Calculated properties

[r2SCAN] Al16Ni3Y4 (P4/mmm, No. 123), (110)-oriented surface, no spin: surface energy = 1.43 J/m²
[r2SCAN] F6ORa4 (P42/nmc, No. 137): volume = 23.7 Å³ per atom
[harmonic phonons (r²SCAN+U, with PBEsol+U's Born charges)] BaMn2O4 (P21/c, No. 14): lowest optical phonon at Γ (negative if imaginary) by r2SCAN+U = 67 cm⁻¹, highest phonon at Γ without the LO shift by r2SCAN+U = 613 cm⁻¹, lowest phonon among the waves that double the cell (negative if imaginary) by r2SCAN+U = 51 cm⁻¹, most imaginary phonon (negative, or 0 if there is none) by r2SCAN+U = 0 cm⁻¹, top of the phonon spectrum by r2SCAN+U = 684 cm⁻¹, mean phonon frequency by r2SCAN+U = 328 cm⁻¹
[r2SCAN] Li3VCl6 (C2): formation energy = -1.89 eV per atom
[r²SCAN+rVV10] In5LaPd (P4/mmm, No. 123), (113)-oriented surface: work function = 3.86 eV
[Boltzmann transport with scattering in proportion to the density of states (r²SCAN's bands fitted to HSE06's, with spin-orbit coupling)] InSbTe3 (R3m), temperature: 300, bands: hse06: Seebeck coefficient without doping at 300 K, with scattering in proportion to the density of states = 69 μV/K
[r²SCAN+U+rVV10] Co3Li4O16Sb2Sn3 (Cm, No. 8): volume = 11.1 Å³ per atom
[HSE06] Mg2S4Sn (Pnma, No. 62): theoretical least direct gap = 3.31 eV, theoretical band gap with spin-orbit coupling = 3.29 eV, density = 3.21 g/cm³, energy above competing phases = 3 meV/atom; vs observed: band gap 2.05 eV (orthorhombic, approximate), density 3.237 g/cm³ (orthorhombic, single crystal, calculated from X-ray cell)
[r2SCAN] AlHf2Nb (P4/mmm, No. 123): volume = 19.5 Å³ per atom
[r2SCAN] NbSbO5 (Cc), (010) surface: surface energy = 0.89 J/m²
[r2SCAN] Ag2GeHgS4 (I-42m, No. 121), (001)-oriented surface (remark: may be polar): surface energy = 0.91 J/m²
[r²SCAN+rVV10] Li2O4S (P21/c, No. 14): magnetic moment = 0.00 μB per atom